scalar-relativistic MP2 predicts that the Zn–Bi pair (neutral atoms, isolated) (lowest-energy state found, with respect to the isolated atoms) (remark: not checked against measurements) has a pair potential V(r) at r = 0.8 Å of 547.3 eV, a pair potential V(r) at r = 0.9 Å of 338.1 eV and a pair potential V(r) at r = 1 Å of 210.2 eV.
binary-encounter-Bethe (BEB) theory on Hartree-Fock orbitals with an ωB97M-V threshold predicts that gaseous MoF4(NH2) (name: amidotetrafluoromolybdenum) (remark: not checked against measurements; Hartree-Fock's electronic state may differ from DFT's) has a total cross section for ionization by electron impact at 70 eV of 8.68 Å², a total cross section for ionization by electron impact at 100 eV of 9.35 Å², a total cross section for ionization by electron impact at 200 eV of 8.61 Å², a total cross section for ionization by electron impact at 500 eV of 5.70 Å² and a total cross section for ionization by electron impact at 1000 eV of 3.63 Å².